{"formula": "silicon", "sg": "Fd-3m, No. 227", "case": "lattice Si atom given an initial recoil energy, PKA coordinated by 4 Si, 144-atom supercell, 0 K, recoil direction [-1 -0.32 -0.49], 54° from the direction to a bonded neighbor, impact parameter 0.6 Å with the Si atom 4.5 Å ahead", "xc": "r2SCAN molecular dynamics", "peak kinetic energy of any non-PKA atom (6.91 eV recoil) [eV]": 2.5, "peak kinetic energy of any non-PKA atom (8.29 eV recoil) [eV]": 2.2, "peak kinetic energy of any non-PKA atom (9.95 eV recoil) [eV]": 2.2, "peak kinetic energy of any non-PKA atom (11.9 eV recoil) [eV]": 3.2, "peak kinetic energy of any non-PKA atom (14.3 eV recoil) [eV]": 2.7, "peak kinetic energy of any non-PKA atom (15.7 eV recoil) [eV]": 2.1}
{"formula": "gallium arsenide", "sg": "F-43m, No. 216", "case": "lattice As atom given an initial recoil energy, [0.75 0.4 1] knock-on in a 144-atom cell at 0 K, 4-fold coordinated by Ga, launched 54° from the vector to a bonded neighbour, initial line of flight passing 1.3 Å from the As atom 3.8 Å ahead", "xc": "r2SCAN molecular dynamics", "peak kinetic energy of any non-PKA atom (6.91 eV recoil) [eV]": 1.5, "peak kinetic energy of any non-PKA atom (8.29 eV recoil) [eV]": 1.5, "peak kinetic energy of any non-PKA atom (9.95 eV recoil) [eV]": 2.3, "peak kinetic energy of any non-PKA atom (11.9 eV recoil) [eV]": 1.5, "peak kinetic energy of any non-PKA atom (13.1 eV recoil) [eV]": 2.1, "peak kinetic energy of any non-PKA atom (14.3 eV recoil) [eV]": 0.8}
{"formula": "Si3N4", "case": "recoiling Si atom, β-Si3N4 structure, bonded to 4 N, 182-atom cell at 0 K, kicked about 3° off the line of one of its bonds, away from that neighbour, 68° from pointing at a bonded neighbour, 87° from the c axis, on a line that passes 1.4 Å from the N atom 4.8 Å ahead", "xc": "r2SCAN molecular dynamics", "peak kinetic energy of any non-PKA atom (35.7 eV recoil) [eV]": 1.4, "peak kinetic energy of any non-PKA atom (39.1 eV recoil) [eV]": 1.8, "peak kinetic energy of any non-PKA atom (42.8 eV recoil) [eV]": 2.3}
{"formula": "magnesium oxide", "sg": "Fm-3m, No. 225", "case": "lattice Mg atom given an initial recoil energy, PKA bonded to 6 O, 184-atom supercell, T = 0 K, recoil about 3° off [111] and 52° from the direction to a bonded neighbor, impact parameter 0.2 Å with the O atom 3.6 Å ahead", "xc": "r2SCAN molecular dynamics", "peak kinetic energy of any non-PKA atom (11.9 eV recoil) [eV]": 0.9, "peak kinetic energy of any non-PKA atom (14.3 eV recoil) [eV]": 1.2, "peak kinetic energy of any non-PKA atom (17.2 eV recoil) [eV]": 2.6, "peak kinetic energy of any non-PKA atom (20.6 eV recoil) [eV]": 4.1, "peak kinetic energy of any non-PKA atom (24.8 eV recoil) [eV]": 6.6, "peak kinetic energy of any non-PKA atom (29.7 eV recoil) [eV]": 10.0}